Computed values

Q: What does r²SCAN give for ZnInGeAs3 (Cm, no. 8)?
A: The near-Fermi-level density of states (DOS, window half-width ≈ 0.2 eV) is 0.013 states/eV per atom.

Task: estimate the GGA-PBEsol result for a (11-20)-oriented surface of Sr-Ir-Zn-Sn compound SrIrZnSn (R3m, no. 160) (8.8 Å slab).
Answer: near-Fermi-level density of states (DOS, window half-width ≈ 0.2 eV) 0.444 states/eV per atom

Task: estimate the rMS-RPBEl result for a (100)-oriented surface of Pd-Ni compound PdNi4 (C2/m, no. 12) (7.2 Å slab).
Answer: near-Fermi-level density of states (DOS, window half-width ≈ 0.2 eV) 0.904 states/eV per atom, spin polarization around the Fermi energy -66.61 % and highest spin moment of any atom 0.868 μ_B

Q: What does HSE06 give for a (100)-oriented surface of WMo2Ge4Si2 (Fmm2, no. 42) (9.2 Å slab)?
A: The near-Fermi-level density of states (DOS, window half-width ≈ 0.2 eV) is 0.420 states/eV per atom.